Within DFT-LDA, CaF4H2 (space group Fddd) (remark: doubtful: it includes the strain energy of another functional's geometry) is found to have a formation energy from the elements of -2.88 eV per atom.
Within BEEF-vdW, Al4CoRu5 (space group P4/mmm) is found to have a theoretical electronic band gap of 0.00 eV.
Mn2NiO8 (space group P-3) (spins 120° spiral) was studied in rev-vdW-DF2, where its maximum site-projected spin moment equals 1.094 μ_B and its relative energy E_rel (ferromagnetic start = 0) equals -4.234 meV per Ni atom.
Mn2Sb3 (space group R-3c) was studied in PET-OMat-S (machine-learned potential), where its stiffness matrix element C44 equals 58.11 GPa, its Poisson's ratio (Voigt–Reuss–Hill average) equals 0.276, its longitudinal sound speed in the polycrystalline material equals 3.393 km s⁻¹, its polycrystalline transverse sound velocity equals 1.886 km s⁻¹ and its Debye temperature Θ_D from the average sound velocity equals 226.7 K.